First-principles data

## 4H-silicon carbide, Ti_{Si}-P_{Si}, in its lowest form at each charge
r²SCAN results
remark: not checked against measurements
minimum principal component of the elastic dipole tensor, charge state +1, Fermi level at the valence band maximum (positive for expansion): -2.8 eV
middle of the three eigenvalues of the elastic dipole P, charge state q = +1, Fermi level pinned at the VBM, P > 0 for expansion: 5.7 eV
largest principal value of the elastic dipole tensor in charge state +1 with the Fermi level at the VBM (positive for lattice expansion): 8.9 eV

## monoclinic hafnium oxide [P21/c], Sr_{Hf}-Sn_{Hf}, in its lowest form at each charge
DD-r2SCAN results
remark: not checked against measurements
minimum principal component of the elastic dipole tensor, charge state -2, Fermi level at the valence band maximum (positive for expansion): 14.2 eV
middle of the three eigenvalues of the elastic dipole P, charge state q = -2, Fermi level pinned at the VBM, P > 0 for expansion: 17.2 eV
largest principal value of the elastic dipole tensor in charge state -2 with the Fermi level at the VBM (positive for lattice expansion): 32.8 eV

## α-Al2O3 [R-3c], Ge on Al's site next to interstitial O, in its lowest form at each charge
DD-r2SCAN results
remark: not checked against measurements
minimum principal component of the elastic dipole tensor, charge state -1, Fermi level at the valence band maximum (positive for expansion): 6.6 eV
middle of the three eigenvalues of the elastic dipole P, charge state q = -1, Fermi level pinned at the VBM, P > 0 for expansion: 21.6 eV
largest principal value of the elastic dipole tensor in charge state -1 with the Fermi level at the VBM (positive for lattice expansion): 24.6 eV